First-principles data

Within r2SCAN+rVV10, Rh₃P₂ in #115 is found to have a width of the photon-energy range with indefinite permittivity of 0.00 eV, a CIELAB chroma of 3, a color coordinate L* of 76, a CIE a* of 0.00, a CIELAB b* of -3 and a plasma energy (minimum over polarisation directions) of 3.50 eV.